crystal  theory  remark  reaction enthalpy at 298 K [kJ/mol]
gas-phase reaction TiCl3(OiPr) → TiCl3(OH) + propene  r²SCAN-D4//PBE0-D3(BJ)  not checked against measurements  93.8